DFT results

Q: What does DFT-r2SCAN give for trigonal CrRu$_3$Ga$_2$ [P-3m1, No. 164]?
A: The total magnetic moment per atom is 0.28 μB per atom.

Task: estimate the DFT-r2SCAN result for CaBi2SiO6 [P42/mcm].
Answer: total magnetic moment per atom 0.00 μB per atom